Calculated properties

[DD-r2SCAN] o-hafnia [Pca2₁], nearest-neighbor Sc_Hf–Sr_Hf pair, charge-state-specific ground-state geometry (remark: not checked against measurements): lowest principal value of the elastic dipole (positive if it expands the crystal) (charge -1, Fermi level at the valence band top) = 14.5 eV, middle principal value of the elastic dipole (positive if it expands the crystal) (charge -1, Fermi level at the valence band top) = 20.1 eV, highest principal value of the elastic dipole (positive if it expands the crystal) (charge -1, Fermi level at the valence band top) = 25.3 eV
[r²SCAN] indium zinc oxide (amorphous, 1 In per 5 Zn), O atom (bonded to 4 Zn; 2.94 Å from the defect) at an O vacancy holding two H (charge +2; as one H on metal and a hydroxyl; the missing O was bonded to 2 In and 2 Zn; nearest metals Zn at 1.9 Å, Zn at 1.9 Å, In at 2.6 Å, In at 2.9 Å and Zn at 3.3 Å) (remark: such values missed their lab check; a learned potential made the glass): quadrupole coupling C_Q of ¹⁷O = -2.32 MHz, field-gradient asymmetry η = 0.49
[HSE06-D3(BJ)//r2SCAN+rVV10] (100) surface of Si₀.₅Ge₀.₅ in the 2×1 reconstruction with one H at each end of every dimer, etch step (*Ge)(*Si)GeH2 + H(g) → (*Ge)GeH3 + *Si• (H• breaking the Ge-Si back bond, from the Ge side; once the site has reacted with 1 H2), at a site with one Ge that starts bonded to H at 1.53, H at 1.54, Si at 2.39 and Ge at 2.43 Å, whose 2.39 Å bond breaks, 1.22 nm² cell (remark: its k-points omit Γ, so the gap may be too wide; one random arrangement of the alloy): calculated gap of the thin slab with its surface states (before the step) = 2.15 eV, highest occupied level of the slab (before the step, relative to vacuum) = -5.28 eV, lowest unoccupied level of the slab (before the step, relative to vacuum) = -3.13 eV, calculated gap of the thin slab with its surface states (with the products adsorbed) = 1.13 eV
[harmonic transition-state theory on RPBE//rev-vdW-DF2] Al(CH₃)₂Cl_ads + CuI_ads → Al(CH₃)₂ClI_ads + Cu_ads on mixed Al/Cu-terminated θ-CuAl₂(101) (remark: only an estimate, as no saddle converged; further bonds break past the saddle): log10 of the forward rate constant in s⁻¹ (200 °C, per site at unit coverages) = 5.1, log10 of the forward rate constant in s⁻¹ (300 °C, per site at unit coverages) = 6.2, log10 of the forward rate constant in s⁻¹ (400 °C, per site at unit coverages) = 7.0, log10 of the backward rate constant in s⁻¹ (300 °C, per site at unit coverages) = 8.9
[rev-vdW-DF2] Si₂H₆* + Cl* → SiH₃SiH₂* + HCl* over Ru(0001) at an Cl precoverage of 5.9 per nm², lateral cell area: 1.02 nm² (remark: this method missed its lab check on clean surfaces' barriers; an adsorbate has partly split; the barrier may be too high, as the path starts above the reactants' lowest state; a lower path, on which other bonds change too, may exist; the barrier may be too low, as DFT didn't follow the whole path): reverse activation barrier from the separately adsorbed products = 1.40 eV
[r²SCAN] diamond-cubic germanium, nearest-neighbor Bi_Ge–C_Ge pair, charge-state-specific ground-state geometry: transition level above valence band (+1/0) = 0.16 eV, pressure coefficient of the transition level's height above the valence band (+1/0) = 14 meV/GPa, pressure coefficient of the transition level's depth below the conduction band (+1/0) = 33 meV/GPa
[RPBE//r2SCAN+rVV10] F/NH-terminated β-Si₃N₄(0001) (6.0 F/nm², 6.0 NH/nm²), etch step (*N)2(*NH)SiF + FNO(g) → (*N)2SiF2 + *NH(NO) (FNO breaking the Si-N back bond (to *NH)), 1.50 nm² slab model (remark: not checked against measurements): adsorption energy before reaction (negative if bound) = 0.08 eV, reaction energy (from the separated reactants to the product) = 1.83 eV
[r2SCAN+rVV10//rev-vdW-DF2] AlH(CH3) adsorbed on Al-terminated Al3Ti(110) precovered with 10.0 Cl per nm², 1.4 nm² cell (remark: the same calculation in rev-vdW-DF2 missed its lab check on clean surfaces; the surface itself rearranges; the layer rearranges into a lower form than its reference; an adsorbed state may be short-lived; may include a further rebuilding of the surface; it binds differently on the clean surface): change in adsorption energy from the clean surface (positive if weaker) = 0.52 eV
[rev-vdW-DF2//r2SCAN+rVV10] bare α-Al2O3(0001), reaction SiH2(NHtBu)2 → SiH2(NHtBu)* + NHtBu* (dissociative adsorption), lateral cell size 1.37 nm² (remark: r2SCAN+rVV10 missed its lab check on barriers): activation barrier (from the adsorbed state) = 0.65 eV, transition-state energy (relative to the separated reactants) = -2.34 eV
[PBEsol on HSE06 geometries] 4H-silicon carbide [P6₃mc], Rh_Si center, 4H polytype, charge -2, spin 3/2, on the hexagonal site of Si, about C3v symmetry, nucleus: Si with 4 C at 1.82 to 1.91 Å, 3.09 Å from the atom with the most spin, mean of 3 alike (remark: the isotropic part lacks core polarization): isotropic ²⁹Si hyperfine coupling a = -7.10 MHz, axial ²⁹Si hyperfine coupling b (A∥ = a + 2b) = 0.35 MHz
[TASK] Si vacancy with added H near the interface of pseudomorphic Si0.75Ge0.25 on Si(001), d_int = 3.4 Å (in Si₀.₇₅Ge₀.₂₅, from interface #1) (remark: one site in one model; the same calculation in HSE06 missed its lab check): transition level above valence band of Si0.75Ge0.25 (0/-1) = 0.26 eV
[r2SCAN+rVV10] clean CoSi₂(111) (Si-Co-Si trilayer at the surface) after uptake of 12.8 S/nm², A = 1.10 nm² per surface cell (remark: a rebuilt layer, which a real surface needn't reach): mean Bader charge before the modification (surface Si bonded to 1 S of the added atoms) = 0.41 e, mean Bader charge after the modification (surface Si bonded to 1 S of the added atoms) = 0.89 e, mean length of the intact back bonds to Co before the modification (surface Si bonded to 1 S of the added atoms) = 2.264 Å, mean length of the intact back bonds to Co after the modification (surface Si bonded to 1 S of the added atoms) = 2.263 Å
[PBEsol ΔSCF on r2SCAN geometries] wurtzite gallium nitride, nearest-neighbor Cd_Ga–F_N pair, charge +1, atom: N with 3 Ga at 1.89 to 1.92 Å and 1 Cd at 2.13 Å, 2.1 Å from the defect (remark: such values missed their lab check): core-level N 1s binding-energy shift (relative to the perfect crystal) = -0.16 eV
[PBEsol ΔSCF on r2SCAN+rVV10 geometries] adsorbate-free Rh(111), C atom (in C8H13Pt; bonded to 3 H and Pt; C-Pt 2.02 Å) of the adsorbed product of the step Pt(MeCp)Me3 → Pt(MeCp)Me2* + Me*, coverage 1.01 × 10¹⁴ cm⁻² (remark: its lab check passed, but had no case like this; the product may have lower forms): core-level C 1s binding energy (from the Fermi level, calibrated to one measured line) = 283.31 eV
[optB88-vdW//rev-vdW-DF2] reaction Al(C₂H₅)₂F* → Al(C₂H₅)F* + C₂H₅* on Al-terminated D0₂₃-ZrAl₃(110) (remark: the same calculation in rev-vdW-DF2 missed its lab check): activation barrier from the adsorbed reactant = 0.00 eV, energy of the transition state relative to the gas-phase reactant = -1.69 eV
[r2SCAN+rVV10] bare Ta(110), surface Ta atom (bonded to H and 10 Ta, and to C and Pt of the adsorbate; level with the adsorbate-free surface's top heavy atom) beside reacted Pt(MeCp)Me3 (split into C8H13Pt (on Ta) and CH3 (on Ta)), coverage 0.81 per nm² (remark: other products may be lower): bond length Ta-H = 2.13 Å, shortest bond length Ta-Ta = 2.77 Å, longest bond length Ta-Ta = 3.39 Å, bond length Ta-C (to the adsorbate) = 2.46 Å, bond length Ta-Pt (to the adsorbate) = 2.65 Å
[r2SCAN+rVV10] bare Si(001)-2×1, band of the bend of SiH bonded to three Si (2 modes per cell) at the reacting site after the step GeH4(g) → GeH3* + H* (at neighbouring atoms of two dimers in one row (bare Si and bare Ge)), A_cell = 2.4 nm² (remark: not checked against measurements; the product may have lower forms): infrared intensity (per cell, field normal to the surface) = 0.1 km/mol
[GGA-PBEsol] bare Mo(110), band of the C-H stretch of CH2 bonded to three Mo (the higher in wavenumber of 2 such; one mode per cell) at the reacting site after the step Me* → CH2* + H* (earlier: Me is adsorbed alone), 1.1 nm² cell (remark: such values missed their lab check in r2SCAN+rVV10; the product may have lower forms): harmonic wavenumber = 2973 cm-1
[PBEsol on r2SCAN geometries] an extra Pd atom in amorphous W2C, relaxed from the largest voids, mean over sites (remark: the same calculation in r2SCAN missed its lab check; a learned potential made the glass; the glass settled further at some sites; single hops understate the barrier to diffusion): barrier of the easiest single hop = 2.01 eV
[binary-encounter-Bethe (BEB) theory on G0W0 levels//ωB97X-D3(BJ)] gaseous ReF5, name: rhenium pentafluoride (remark: not checked against measurements): total electron-impact ionization cross section at 100 eV = 10.2 Å², total electron-impact ionization cross section at 200 eV = 9.47 Å², total electron-impact ionization cross section at 500 eV = 6.30 Å², total electron-impact ionization cross section at 1000 eV = 4.02 Å²
[PBEsol + non-self-consistent spin-orbit coupling on rescaled r2SCAN geometries] Pt₂Al₃ [P-3m1], freestanding 2.99-nm-thick (10-10)-oriented thin film, 25 atomic layers, Al-terminated on both sides, T = 300 K, transport along [1-210] (remark: not checked against measurements): ballistic conductance per width = 16.0 G₀/nm, ballistic conductance per cross-sectional area = 0.416 ×10¹⁵ S/m², ratio to the bulk's ballistic conductance per area = 0.870, ratio to the bulk's conductivity (at the same constant relaxation time) = 0.771
[DFT-LDA] B1-phase Al₀.₇₅Sc₀.₂₅N with Zn occupying 8.33% and Ti occupying 8.33% of cation sites, unstressed, disorder represented by a single Al₂₈Sc₁₂Ti₄Zn₄N₄₈ quasirandom cell (remark: the same calculation in HSE06 missed its lab check): calculated band gap (counting any defect levels) = 0.0 eV
[RPBE] grain-boundary diffusion of Si along the Σ11 (113)[1-10] symmetric tilt boundary of fcc Al (remark: the same calculation in r2SCAN missed its lab check): migration barrier of the pair of substitutional Si and a vacancy on Al sites (along [1-10]) = 0.31 eV, migration barrier of the pair of substitutional Si and a vacancy on Al sites (along [33-2]) = 0.59 eV, migration barrier of the Si interstitial or interstitialcy (along [1-10]) = 0.56 eV, migration barrier of the Si interstitial or interstitialcy (along [33-2]) = 0.75 eV
[HSE] zinc-blende GaAs [F-43m], W on Ga's site, charge +1, spin 1, about Td symmetry, nucleus: Ga with 4 As at 2.45 to 2.46 Å, 8.01 Å from the atom with the most spin, mean of 12 alike: net spin on the atom (in its Voronoi cell) = 0.001 electrons
[r2SCAN molecular dynamics] rearranged form of amorphous SiO2 with OH, recoil ejection of Si from the surface, kick along the outward normal to the Si atom and not to its ligands, which has 4 Si-O bonds to the surface or its ligands and lies 2.57 Å below the highest atom, 1.45 nm² cell at 0 K, one trajectory after a recoil of 29.8 eV (remark: a learned potential made the glass): gain in potential energy (at 54.65 fs) = 21.46 eV, gain in potential energy (at 66.2 fs) = 22.06 eV, gain in potential energy (at 78.05 fs) = 22.50 eV, gain in potential energy (at 89.71 fs) = 22.27 eV
[binary-encounter-Bethe (BEB) theory on G0W0 levels//ωB97X-D3(BJ)] gaseous GeH3(SiMe3), name: (trimethylsilyl)germane (remark: not checked against measurements): total electron-impact ionization cross section at 70 eV = 18.2 Å², total electron-impact ionization cross section at 100 eV = 17.1 Å², total electron-impact ionization cross section at 200 eV = 12.9 Å², total electron-impact ionization cross section at 500 eV = 7.29 Å², total electron-impact ionization cross section at 1000 eV = 4.35 Å²
[transition-state theory with Eckart tunneling on ωB97M-V//ωB97X-D3(BJ)] gas-phase conversion of PtF₆ to PtClF₅ via protonolysis by HCl with release of HF (remark: this method missed its lab check on rates; overstated, as the saddle lies below the reactants; strong spin-orbit coupling is left out): log10 of the rate constant in cm³ molecule⁻¹ s⁻¹ (100 °C, high-pressure limit) = -11.1, log10 of the rate constant in cm³ molecule⁻¹ s⁻¹ (200 °C, high-pressure limit) = -11.0, log10 of the rate constant in cm³ molecule⁻¹ s⁻¹ (300 °C, high-pressure limit) = -11.0, log10 of the rate constant in cm³ molecule⁻¹ s⁻¹ (400 °C, high-pressure limit) = -11.0
[ωB97M-V//r2SCAN+rVV10] HfF₄(-111), reaction Hf(OCH3)3* + F* + Si(CH3)3(OCH3)(g) → Hf(OCH3)4* + SiF(CH3)3(g) at a top Hf atom (originally bonded to 6 F), A = 1.78 nm² per surface cell (remark: not checked against measurements; a state may be metastable): reaction energy of the ligand's uptake = -0.11 eV
[optB88-vdW//rev-vdW-DF2] reaction Ir(MeCp)(cod)* → Ir(cod)* + (MeCp)* on Ir(211) precovered with 7.7 NH per nm², 1.82 nm² cell, cod: 1,5-cyclooctadiene (remark: the same calculation in rev-vdW-DF2 missed its lab check on clean surfaces' barriers; it binds differently on the clean surface): energy of the transition state less that on the clean surface, both relative to the gas = 3.74 eV
[harmonic transition-state theory on RPBE//rev-vdW-DF2] *SiICH₃ → *SiCH₃ + *I on Mo₅Si₃(110) (Si-terminated): log10 of the forward rate constant in s⁻¹ (200 °C) = 9.3, log10 of the forward rate constant in s⁻¹ (300 °C) = 9.8, log10 of the forward rate constant in s⁻¹ (400 °C) = 10.2, log10 of the backward rate constant in s⁻¹ (300 °C, per site at unit coverages) = 4.5
[PBEsol ΔSCF on r2SCAN+rVV10 geometries] bare β-Ga2O3(010), Cl atom (in AlCl2; bonded to Al) of reacted AlCl3 (split into AlCl2 (on Ga and O) and Cl (on Ga)), coverage 0.73 per nm² (remark: not checked against measurements; the surface is metastable, as it has a lower form; other products may be lower): core-level Cl 2p3/2 binding-energy shift (relative to Cl bonded to Al in gaseous AlCl3) = -1.46 eV
[optB86b-vdW on r2SCAN geometries] NiSi2 [Fm-3m], dissolved Cr, rich limits set by the pure elements or spontaneous vacancies, ignoring other compounds (remark: the same calculation in r2SCAN missed its lab check): equilibrium activation energy of diffusion by Ni vacancies, from its most stable site (Ni-rich) = 6.27 eV, equilibrium activation energy of diffusion by Ni vacancies, from its most stable site (Si-rich) = 4.57 eV